DFT results

monoclinic Bi1 Sb1 (No. 12), (401) facet / r2SCAN+D4 / WF: 4.25 eV
orthorhombic Al1 Mn1 Ta1 (No. 63), (010) facet / DFT-r2SCAN / WF: 4.38 eV
cubic FeGe, (210) facet / DFT-r2SCAN / WF: 4.53 eV
trigonal Mn1 Nb2 W6 (No. 164), (10-11) facet / DFT-r2SCAN / WF: 3.81 eV
monoclinic Te3 Ti1 (No. 11), (001) facet / r2SCAN+rVV10 / WF: 4.83 eV
rhombohedral Al1 Mn3 Ta2 (No. 166), (01-15) facet / DFT-r2SCAN / WF: 4.30 eV
tetragonal O12 V5 (No. 82), (310) facet / DFT-r2SCAN / WF: 6.30 eV
rhombohedral Cs6 Te14 Ti7 (No. 148), (10-11) facet / DFT-r2SCAN / WF: 3.00 eV